First-principles data

| compound | space group | system | functional | remark | highest phonon energy [meV] |
|---|---|---|---|---|---|
| NiZnSb | F4̄3m | - | r²SCAN | - | 28 |
| Zr3C2N | P-3m1 | - | r²SCAN | - | 82 |
| Cu₂HfIn | Fm3̄m | - | r²SCAN | - | 24 |
| Ti₂AlC | R3̄m | - | r²SCAN | - | 84 |
| pyrite-type SnO2 | Pa-3 | electrons | PBEsol on HSE06 bands | - | 85 |
| Hf₂GaC | P6₃/mmc | - | r²SCAN | - | 79 |
| Rh₃Zn₂Sn | P3̄m1 | - | PBEsol + spin-orbit coupling | - | 30 |
| Hf₅Si₃ | P6₃/mcm | - | PBEsol + spin-orbit coupling | - | 47 |
| LaCuAl3 | I4mm | - | r²SCAN | - | 42 |
| Sc₂Ni₃Si | P6₃/mmc | - | r²SCAN | - | 47 |
| VNi2Zn | P4/mmm | - | r²SCAN | - | 39 |
| ScCu4Si2 | P42/mnm | - | r²SCAN | - | 48 |
| β-TeO₃ | - | holes in the valence band | PBEsol on HSE06 bands | At their thermal speed the carriers would travel less than 0.5 nm between collisions, so transport in bands, which the calculation assumes, doesn't hold | 111 |
| BaPd | Cmcm | - | r²SCAN | - | 15 |
| V4AuGaC2 | P-6m2 | - | PBEsol + spin-orbit coupling | - | 92 |
| Cu3AsSe4 | P-43m | - | r²SCAN | - | 27 |
| CrB-type CaSi | - | - | r²SCAN | - | 47 |
| CaMgAu5 | I-4m2 | - | PBEsol + spin-orbit coupling | - | 38 |
| Cu6Zn | R-3 | - | r²SCAN | - | 31 |
| ordered Hf₀.₂₅Ti₀.₇₅N | Pm3̄m | - | PBEsol + spin-orbit coupling | - | 90 |
| Y₂AsS | R3̄m | - | r²SCAN | - | 33 |
| ScPdPt2 | P4/mmm | - | r²SCAN | - | 31 |
| LaZn₂Al₂ | I4/mmm | - | r²SCAN | - | 35 |
| Ba₂Ru₂As₂N | C2/m | - | r²SCAN | - | 90 |